r²SCAN gives a neutral Ge-on-Sn antisite (site 3 of 5) in Si6GeSn5 [Cm] (36-atom cell, from the pure elements) a defect formation energy of -0.21 eV.

MS0 gives Re replacing Ti in corundum-type Ti2O3 [R-3c] (1 in 16) a density of states within about 0.4 eV of the Fermi level of 0.377 states/eV per atom.

HSE06 predicts that a neutral B interstitial in Zr3RhCu2Al3 [P31m] (27-atom cell) has a density of states within about 0.4 eV of the Fermi level of 0.483 states/eV per atom.

LDA predicts that an Al1 Sc2 Y1(110) slab [P4mm] (4.7 Å film) has a work function of 2.73 eV.

PET-OMat-S (machine-learned potential) gives Ge replacing As in As1 La1 O4 [I41/a] (1 in 4) a substitution energy of 0.85 eV.

HSE06 gives a neutral C interstitial in NiCu6Zn [P4/mmm] (32-atom cell) a density of states within about 0.4 eV of the Fermi level of 0.238 states/eV per atom.

SevenNet-l3i5 (machine-learned potential) predicts that Cu1 F6 Si1 [P-1] has a shear modulus (Hill average) of 27.64 GPa, a Young's modulus (Hill average) of 66.86 GPa and a Poisson's ratio (Hill average) of 0.209.

r²SCAN predicts that Co replacing Cu in Cu1 Na1 S3 Zr1 [Cmcm] (1 in 6) has a net spin moment of the cell of 2 μB and a largest spin moment on one atom of 1.803 μB.